- wurtzite-phase ZnO(0001) ALD starting surface with 5.6 bridging hydroxyls (OH) per nm², reaction O-SnMe(NMe2)2* + H2O → O-SnMe(NMe2)(OH)* + HNMe2 (co-reactant's ligand exchange; following O-H* + SnMe(NMe2)3 → O-SnMe(NMe2)2* + HNMe2; the grafted Sn is bonded to one O and one OH of the surface), in-plane supercell area 1.08 nm²: transition-state theory on RPBE//r2SCAN+rVV10 (remark: r2SCAN+rVV10 missed its lab check on barriers; a barrierless path may exist; a higher saddle may lie on the way; the polar slab has an unscreened field; the reference surface relaxed to a lower form; the surface rearranged as it relaxed) lg(r/s⁻¹) per free surface site, gas → TS, 1 Torr, 400 °C 2.6, log10 of the rate constant in s⁻¹ from an intermediate at 100 °C -3.5, log10 of the rate constant in s⁻¹ from an intermediate at 200 °C 0.2, log10 of the rate constant in s⁻¹ from an intermediate at 300 °C 2.5, log10 of the rate constant in s⁻¹ from an intermediate at 400 °C 4.2
- AlH3(N(CH3)3) adsorbed on Al/Co-terminated CoAl(110) precovered with 17.6 Co per nm², 0.91 nm² cell: rev-vdW-DF2 (remark: an adsorbed state may be short-lived; it may split as it lands) d$_{min}$(Al–Co), adsorbate Al to surface Co 2.43 Å, d$_{min}$(H–Co), adsorbate H to surface Co 1.57 Å, Al–N bond length in the adsorbate 2.09 Å, largest C-N bond length inside the adsorbate 1.49 Å, largest Al-H bond length inside the adsorbate 1.87 Å
- CH$_3$CHOH/Ru(0001) precovered with dmpd at a density of 1.3 nm⁻², 1.59 nm² cell, dmpd: 2,4-dimethylpentadienyl: RPBE//rev-vdW-DF2 (remark: the same calculation in rev-vdW-DF2 missed its lab check on clean surfaces; the clean surface's cell may differ in width) adsorption energy relative to that on the clean surface (positive = destabilized) 0.19 eV
- bare RuAl (110) substrate, C atom (bonded to O and Co, and to 2 Ru and Al of the surface; one of 2 alike) of intact adsorbed dicobalt hexacarbonyl tert-butylacetylene, adsorbed at an areal density of 1.00/nm²: RPBE ΔSCF on r2SCAN+rVV10 geometries (remark: not checked against measurements; partly dissociated, with a bond stretched by over 18%; at best metastable, as a reacted form is lower) core-level C 1s binding-energy shift (relative to C bonded to O and Co in gaseous CCTBA, a mean over 6 such atoms, after adding the adsorbate-free surface's work function) -2.97 eV
- α-Al$_2$O$_3$ (space group R-3c, #167), nitrogen at the oxygen position paired with zinc at the aluminum position, charge +1, spin 1/2, about C1 symmetry, nucleus: Al with 5 O at 1.86 to 1.96 Å and 1 N at 2.03 Å, 2.03 Å from the atom with the most spin: DD-PBE0 on HSE06 geometries (remark: this charge is never the stable one) ²⁷Al nuclear quadrupole coupling constant (NQCC) 3.57 MHz, atomic spin population (Voronoi partitioning) -0.004 electrons
- a-Ga$_2$O$_3$, Ga atom (bonded to 5 O; 3.92 Å from the defect) at interstitial H (charge -1; as a hydroxyl; nearest metals Ga at 2.4 Å, Ga at 2.5 Å, Ga at 2.7 Å, Ga at 2.9 Å and Ga at 3.2 Å): DFT-r2SCAN (remark: not checked against measurements; a learned potential made the glass; metals trap two of the electrons; includes a lasting rearrangement of the glass; without the cell's charged background, about 0.2 eV higher per unit of positive charge; with the core hole its sign may differ) Ga 1s binding energy shift without final-state effects, relative to the Ga average in the defect-free film -0.23 eV, Ga 1s binding energy shift in the initial-state approximation, relative to the same atom without the defect 0.01 eV
- gas-phase ligand exchange BCl$_3$ + Si(CH$_3$)$_3$(N(CH$_3$)$_2$) → BCl$_2$N(CH$_3$)$_2$ + SiCl(CH$_3$)$_3$: r2SCAN-D4//ωB97X-D3(BJ) (remark: not checked against measurements) enthalpic barrier at 298 K from infinitely separated reactants along the singlet reaction path 2.3 kJ mol⁻¹
- Cl atom transfer from adsorbed AlCl2F to the Al-terminated NiAl(100) surface, leaving AlClF*: harmonic transition-state theory on optB88-vdW//rev-vdW-DF2 (remark: the same calculation in rev-vdW-DF2 missed its lab check on barriers) lg(k$_{fwd}$/s⁻¹) at 200 °C 10.6, lg(k$_{fwd}$/s⁻¹) at 300 °C 11.0, lg(k$_{fwd}$/s⁻¹) at 400 °C 11.3, common logarithm of the rate constant of the back reaction in s⁻¹ per site, at 300 °C and unit coverages 10.6, log10 of the reaction probability per gas-surface collision at 300 °C 0.0